First-principles data

In2Zr6P3S6 (space group P6_3/m) by DFT-r2SCAN => volume 22 Å³/atom
Li3La3Sb4 (space group I-43d) by DFT-HSE06 => calculated band gap 0.6 eV